Fe2Rh3 (space group No. 139) / DFT (r2SCAN) / CIELAB lightness 81 / CIELAB red-green coordinate a* 0.00 / b* value 0.00 / CIELAB chroma C* 0.00
BaCaGaGeN (space group No. 11) / DFT (r2SCAN) / CIELAB lightness 69 / CIELAB red-green coordinate a* -3 / b* value -1 / CIELAB chroma C* 3
Sc3Au2In3 (space group No. 189) / DFT (r2SCAN) / CIELAB lightness 77 / CIELAB red-green coordinate a* 1 / b* value 3 / CIELAB chroma C* 3
Fe2RuSi (space group No. 47) / DFT (r2SCAN) / CIELAB lightness 81 / CIELAB red-green coordinate a* 1 / b* value 3 / CIELAB chroma C* 3
CuAgZn6 (space group No. 123) / DFT (r2SCAN) / CIELAB lightness 87 / CIELAB red-green coordinate a* 0.00 / b* value -1 / CIELAB chroma C* 1
Nb14RuPt (space group Cmmm) / DFT (r2SCAN) / CIELAB lightness 84 / CIELAB red-green coordinate a* 0.00 / b* value 5 / CIELAB chroma C* 5
Sr2PtCu3Ge4 (space group No. 115) / DFT (r2SCAN) / CIELAB lightness 82 / CIELAB red-green coordinate a* -2 / b* value 26 / CIELAB chroma C* 26
Pd8CuTe2 (space group Immm) / DFT (r2SCAN) / CIELAB lightness 82 / CIELAB red-green coordinate a* -2 / b* value 5 / CIELAB chroma C* 6
LaRhZnGe2 (space group I-4m2) / DFT (r2SCAN) / CIELAB lightness 76 / CIELAB red-green coordinate a* -1 / b* value 1 / CIELAB chroma C* 2
BaAu2In2 (space group No. 12) / DFT (r2SCAN) / CIELAB lightness 80 / CIELAB red-green coordinate a* 2 / b* value 3 / CIELAB chroma C* 4
FePd3Cu2 (space group No. 123) / DFT (r2SCAN) / CIELAB lightness 84 / CIELAB red-green coordinate a* 0.00 / b* value 5 / CIELAB chroma C* 5
HfZrCoIr (space group No. 216) / DFT (r2SCAN) / CIELAB lightness 72 / CIELAB red-green coordinate a* 0.00 / b* value 0.00 / CIELAB chroma C* 0.00
CaCu9Ge4 (space group I4/mcm) / DFT (r2SCAN) / CIELAB lightness 85 / CIELAB red-green coordinate a* -2 / b* value 8 / CIELAB chroma C* 8
Mg2PtAu (space group No. 123) / DFT (r2SCAN) / CIELAB lightness 90 / CIELAB red-green coordinate a* 0.00 / b* value 1 / CIELAB chroma C* 1
CaPt3O4 (space group No. 223) / DFT (r2SCAN) / CIELAB lightness 67 / CIELAB red-green coordinate a* 0.00 / b* value 10 / CIELAB chroma C* 10
Ca2CuGe3 (space group No. 25) / DFT (r2SCAN) / CIELAB lightness 72 / CIELAB red-green coordinate a* -2 / b* value -4 / CIELAB chroma C* 5